Simulation summary

VMnO4 in P2_1/c, no. 14 | GGA-PBE | enthalpy of formation -2.04 eV/atom
NbAsBr in Cm, no. 8 | MACE-MPA-0 (machine-learned potential) (remark: doubtful: it relaxed to a cell whose proportions differ from the given one's by over 8%) | enthalpy of formation -0.47 eV/atom
Hg3SrBa2 in P-3m1, no. 164 | GGA-PBEsol | enthalpy of formation -0.58 eV/atom
Cu3InY4 in Im-3m, no. 229 | TPSS (remark: doubtful: it includes the strain energy of another functional's geometry) | enthalpy of formation -0.23 eV/atom
Nb2Se3 in P2_1/m, no. 11 | PET-OMAD-S (machine-learned potential) | enthalpy of formation -0.90 eV/atom
Sn4AgAuPd4 in Pm, no. 6 | LDA | enthalpy of formation -0.40 eV/atom
gadolinium indate in C2/m, no. 12 | GGA-PBE | enthalpy of formation -2.44 eV/atom
VWS4 in C2/m, no. 12, sheet, layer count 1 | MACE-MPA-0 (machine-learned potential) (remark: doubtful: it includes the strain energy of another functional's geometry) | enthalpy of formation -0.85 eV/atom
PbSi5GeC5 in Cm, no. 8 | r²SCAN | enthalpy of formation 0.34 eV/atom
In3PSb2 in P3m1, no. 156 | GGA-PBEsol | enthalpy of formation -0.07 eV/atom
Cu2AgCo in P-6m2, no. 187 | GGA-PBEsol | enthalpy of formation 0.22 eV/atom
Sn2Ge4Se3Te3 in Cm | GGA-PBEsol | enthalpy of formation -0.21 eV/atom
WTaSi4 in C2/m, no. 12 | GGA-PBEsol | enthalpy of formation -0.48 eV/atom
In4Cu2Ag2Pd5Ni3 in Cm, no. 8 | GGA-PBEsol | enthalpy of formation -0.22 eV/atom
Mg2SnO2Se2 in Cm | LDA | enthalpy of formation -1.49 eV/atom
Ru3Co4 in C2/m | LDA | enthalpy of formation 0.15 eV/atom
Bi3SbS3Te3 in Pm, no. 6, sheet, layer count 1 | PET-MAD-S 1.6+D3(BJ) (machine-learned potential) | enthalpy of formation -0.30 eV/atom
Ba2RuSnO6 in Fm-3m | LDA | enthalpy of formation -2.29 eV/atom
Mo3Co3Sn2Si2 in Pm | PET-OMat-S (machine-learned potential) | enthalpy of formation -0.08 eV/atom
W3MoSi8 in P2/m | PET-OMat-S (machine-learned potential) | enthalpy of formation -0.37 eV/atom
TaTiSi4 in F222, no. 22 | PET-OMat-S (machine-learned potential) | enthalpy of formation -0.52 eV/atom
AgKGeO3 in C2/c, no. 15 | SevenNet-l3i5 (machine-learned potential) | enthalpy of formation -1.30 eV/atom
Zn3Mg4O7 in C2/m, no. 12 | r²SCAN+rVV10 | enthalpy of formation -2.41 eV/atom
HfZrTiGeO8 in P2 | GGA-PBE (remark: doubtful: it includes the strain energy of another functional's geometry) | enthalpy of formation -2.82 eV/atom